First-principles data

Ti2BN [Cmcm], (010)-oriented surface, outermost layer TiN, subsurface TiN / r2SCAN / E_vac − EF: 2.68 eV